Q: What does r2SCAN+rVV10 give for ML GeS (structure type: SnS) (strained by +4% along zigzag and clamped along armchair, atoms relaxed from a polar structure) (remark: not checked against measurements)?
A: The lattice parameter (armchair) is 4.596 angstrom, the in-plane lattice constant along zigzag is 3.676 angstrom, the thickness between the outermost atomic planes is 2.58 angstrom, the ferroelectric displacement of the metal atoms in the armchair direction is 0.707 angstrom, the in-plane dipole moment per unit area (2D polarization) is 509 pC/m and the Z_eff per metal atom over its polar displacement is 3.8 e.